Computed values

Task: estimate the r2SCAN meta-GGA result for the (010) surface of HfMoAs4 (Cm) (6.7 Å film) (remark: doubtful: it includes the strain energy of another functional's geometry).
Answer: E<sub>surf</sub> 1.53 J m-2

Q: What does revPBE give for a NaCl-type InTe(001) slab (18.9 Å thick film)?
A: The E<sub>surf</sub> is 0.11 J m-2.

Task: estimate the PBEsol+D3 result for the (11-20) surface of wurtzite AlP (P63mc) (9.7 Å film) (remark: doubtful: it includes the strain energy of another functional's geometry).
Answer: E<sub>surf</sub> 1.07 J m-2

Q: What does MEAM (force field) give for a CuNi<sub>3</sub>(111) slab (Pm-3m) (4.0 Å thick film)?
A: The E<sub>surf</sub> is 1.44 J m-2.